Calculated properties

When AlBrI* → AlI* + Br* on the Al-terminated D0₂₃ ZrAl3(110) surface is calculated with optB88-vdW//rev-vdW-DF2 (remark: this method puts whole depositions too far uphill), the reaction energy with each species adsorbed separately is 0.10 eV.
When the etch step *Ti + *OH + HBr(g) → *Ti-Br + H2O(g) (HBr turning OH into H2O; once the site has reacted with 1 HBr) on clean (001) surface of anatase TiO2 (cell area 1.28 nm²) is calculated with ωB97M-V//r2SCAN+rVV10 (remark: not checked against measurements; the surface is metastable, as it has a lower form), the ΔE_r from isolated reactants to desorbed products is -0.21 eV.
When the reaction NH2* → NH* + H* (ligand's decomposition on a metal; following NH3 → NH2* + H) on adsorbate-free Ta(110) (surface supercell of 1.23 nm²) is calculated with RPBE//r2SCAN+rVV10 (remark: not checked against measurements), the energy of the products relative to the reactants is -1.52 eV and the reaction energy for forming the product at the most favourable site found is -1.68 eV.
We ran optB88-vdW//rev-vdW-DF2 on CH3CH(CH3)N* → CH3C(CH3)N* + H* on Al/Cu-terminated θ-CuAl2(101) (remark: not checked against measurements) and found that its reaction energy with each species adsorbed separately is 0.54 eV.
When the surface reaction of adsorbed AlH3I with adsorbed Cu, giving adsorbed AlH2I and CuH, on the mixed Al/Cu-terminated (001) face of η2-CuAl with axes ordered b < c < a is calculated with rev-vdW-DF2 (remark: this method puts whole depositions too far uphill), the reaction energy with each species adsorbed separately is -0.29 eV.
We ran RPBE//rev-vdW-DF2 on CH3C(O)2CHC(O)O* → CH3C(O)2CC(O)O* + H* on Rh(100) (remark: not checked against measurements) and found that its reaction energy with each species adsorbed separately is 0.09 eV.
When the reaction N2H4* → NH2NH* + H* on Ru(10-15) precovered with 1.2 chd per nm² (1.69 nm² cell, chd: 1,3-cyclohexadiene) is calculated with RPBE//rev-vdW-DF2 (remark: not checked against measurements), the reaction energy with each species adsorbed separately is -0.58 eV.
When the reaction Si-O + NH3 → Si-NH2 + H-O of one molecule with one Si-O bond in amorphous phase of ZrSiO4 (for cleavage of an individual 1.67 Å Si–O bond chosen for a low-lying transition state, target Si bearing 4 O, departing O shared by 1 Si and 2 Zr at 98° and 105° to that bond) is calculated with rev-vdW-DF2 on r2SCAN+rVV10 geometries (remark: the same calculation in r2SCAN+rVV10 missed its lab check on reaction energies; a learned potential made the glass; other bonds change too; the search is unsure in glasses with a metal), the product-state energy with the free molecule plus empty glass as the zero of energy (negative = more stable) is -0.57 eV.
We ran RPBE//r2SCAN+rVV10 on the etch step (*Ge)2GeBr2 + Br(g) → (*Ge)GeBr3 + *Ge• (Br• breaking the Ge-Ge back bond; once the site has reacted with 1 Br2) on (2×1)-reconstructed Ge(100) carrying one Br on every dimer atom (cell area 1.28 nm²) (remark: not checked against measurements; includes the strain of a crowded layer; one ligand starts as a bridge to another atom; other bonds change too; without the halogen atom's spin-orbit coupling) and found that its ΔE_rxn (separated reactants → product) is 0.05 eV and its reaction energy ΔE = E(product) − E(separated reactants), most favorable site found is -0.69 eV.
We ran RPBE//rev-vdW-DF2 on the reaction SiH3Cl* → SiH2Cl* + H* on Sc/Si-terminated ScSi(010) (axes c < a < b) (remark: not checked against measurements) and found that its reaction energy with each species adsorbed separately is -0.47 eV.
When the SiH4* + F* → SiH3* + HF* step on Si-terminated WSi2(112) (tetragonal phase) at 16.9 nm⁻² F precoverage (A = 1.24 nm²) is calculated with optB88-vdW//rev-vdW-DF2 (remark: not checked against measurements; the surface itself rearranges; the layer rearranges into a lower form than its reference; the layer rearranges into a higher form than its reference, and a lower one may exist; the layer has a lower arrangement that the search missed; may include a further rebuilding of the surface), the reaction energy with each species adsorbed separately is 1.03 eV.
When bond scission in adsorbed Si2Cl6 yielding SiCl2SiCl3* + Cl* on the Ni/Si termination of NiSi(010) (Miller indices for b < a < c) is calculated with RPBE//rev-vdW-DF2 (remark: not checked against measurements), the reaction energy with each species adsorbed separately is -0.75 eV.
We ran r2SCAN+rVV10 on the reaction O-H* + O-Ta(NMe2)4* → (O)2Ta(NMe2)3* + HNMe2 (later ligand exchange; following O-H* + Ta(NMe2)5 → O-Ta(NMe2)4* + HNMe2; the grafted Ta is bonded to one O of the surface) on Si(100)-(2×1), with one OH and one H on each dimer, and every OH on the same side of the row (1.18 nm² cell) (remark: not checked against measurements; may be largely strain) and found that its reaction energy to the separated products is 0.04 eV, its reaction energy to the adsorbed products, before desorption is -0.52 eV and its energy of desorption of the volatile reaction product is 0.56 eV.
We ran rev-vdW-DF2 on cleavage of SiH2I2* into SiHI2* + H* on a TaSi2(10-12) slab terminated by Si and pre-covered by 7.9 CH3O per nm² (A = 1.53 nm²) (remark: not checked against measurements; the surface itself rearranges; the layer rearranges into a lower form than its reference; an adsorbed state may be short-lived; it may split as it lands; the layer has a lower arrangement that the search missed; the search may have missed a lower arrangement of the layer; may include a further rebuilding of the surface) and found that its reaction energy with each species adsorbed separately is -0.07 eV.
When OCCH2CC(O)O* → CCH2CC(O)O* + O* on Ir(100) is calculated with rev-vdW-DF2 (remark: not checked against measurements), the reaction energy with each species adsorbed separately is -0.08 eV.
When the ligand transfer F* + Si(CH3)3(OCH3) → OCH3* + SiF(CH3)3, which hands OCH3 to a top Al atom (originally bonded to 3 O and 3 F) on fluorinated α-Al2O3(0001), with 15.3 F per nm² (1.37 nm² cell) is calculated with rev-vdW-DF2//r2SCAN+rVV10 (remark: not checked against measurements; a surface atom is also pulled from its site), the E(adsorbed products) − E(separated reactants) is 1.19 eV.
When the reaction Si-CH3 + HBr → Si-Br + CH4 of one molecule with one Si-CH3 bond in organosilicate glass (SiCOH) with one methyl group to three Si (modelled as Si30C10O55H30) (at one 1.84 Å bond picked for a low transition state, with the attacked Si bonded to 3 O and 1 C, and the leaving C to 3 H and 1 Si at angles of 111°, 111° and 111° to the bond) is calculated with PBE0-D3(BJ) on r2SCAN+rVV10 geometries (remark: the same calculation in r2SCAN+rVV10 missed its lab check on reaction energies; the glass is a bond-switching model), the overall reaction energy from the separated molecule and glass to the reacted glass and gaseous by-product (negative if exothermic) is -0.97 eV.
When the reaction AlH(CH3)2* → AlH(CH3)* + CH3* on Al/Co-terminated CoAl(110) precovered with 6.6 CH3 per nm² (0.91 nm² cell) is calculated with r2SCAN+rVV10//rev-vdW-DF2 (remark: this method puts whole depositions too far uphill; the layer rearranges into a higher form than its reference, and a lower one may exist; the slab's lower magnetic state isn't used), the reaction energy with each species adsorbed separately is 0.29 eV.
When the reaction TiCpCl3* + H* → TiCl3* + CpH* on Si/Ti-terminated C54-TiSi2(131) (axes a < b < c) is calculated with optB88-vdW//rev-vdW-DF2 (remark: this method puts whole depositions too far uphill), the reaction energy with each species adsorbed separately is -0.72 eV.
When the reaction Al(Me-amd)(C2H5)* → Al(C2H5)* + Me-amd* on Al/Ru-terminated RuAl(110) (Me-amd: N,N'-dimethylacetamidinate) is calculated with rev-vdW-DF2 (remark: this method puts whole depositions too far uphill), the reaction energy with each species adsorbed separately is -0.02 eV.
When the reaction CHCHCHCCH* → CHCHCH* + CHC* on Al-terminated NiAl(100) is calculated with r2SCAN+rVV10//rev-vdW-DF2 (remark: not checked against measurements), the reaction energy with each species adsorbed separately is -0.28 eV.
We ran HSE06-D3(BJ)//r2SCAN+rVV10 with a CCSD(T) cluster correction on the reaction O-InEt2* + NH3 → O-InEt(NH2)* + C2H6 (co-reactant's ligand exchange; following O-H* + InEt3 → O-InEt2* + C2H6; the grafted In is bonded to one O and one OH of the surface) on α-cristobalite SiO2(101) with a single-silanol density of 4.9 nm⁻² (simulation cell of area 1.63 nm²) (remark: not checked against measurements) and found that its ΔE from infinitely separated reactants to infinitely separated products is -0.59 eV, its energy change on going from infinitely separated reactants to surface-bound products, before any desorb is -0.83 eV and its energy of desorption of the volatile reaction product is 0.25 eV.
We ran r2SCAN+rVV10//rev-vdW-DF2 on the reaction N2H4* → 2 NH2* on Mo(110) precovered with 4.5 N(CH3)2 per nm² (1.12 nm² cell) (remark: not checked against measurements; the layer rearranges into a higher form than its reference, and a lower one may exist) and found that its reaction energy with each species adsorbed separately is -3.08 eV.
When the reaction N-GaEt2* + NH3 + NH3 → N-GaEt(NH2)* + C2H6 + NH3 (co-reactant's ligand exchange; following N-H* + GaEt3 → N-GaEt2* + C2H6; the grafted Ga is bonded to one N and one NH2 of the surface) on β-phase Si3N4(0001) at coverages of 6.0 NH2 nm⁻² and 6.0 NH nm⁻² (simulation cell of area 1.50 nm²) is calculated with HSE06-D3(BJ)//r2SCAN+rVV10 (remark: not checked against measurements; other bonds change too), the ΔE from infinitely separated reactants to infinitely separated products is -0.38 eV and the desorption energy of the two gas-phase products is 0.46 eV.